Calculated properties

When CH$_{2}$CH$_{2}$I adsorbed on Ru(0001) with an I precoverage of 4.9 nm⁻² (surface cell area 1.02 nm²) is calculated with optB88-vdW//rev-vdW-DF2 (remark: the same calculation in rev-vdW-DF2 missed its lab check on clean surfaces; an adsorbed state may be short-lived), the formation energy (against CH4(g), HI(g) and H2(g)) is 1.33 eV.